Simulation summary

FeGa2Al [P-421m]
functional: r2SCAN
net magnetic moment: 0.0 μB/atom